r²SCAN gives O8TaTi2V (No. 71) (remark: doubtful: it includes the strain energy of another functional's geometry) a ΔH_mix relative to TaTiO4 (Cmmm) and VTiO4 (Cmmm) of -100.4 meV atom⁻¹.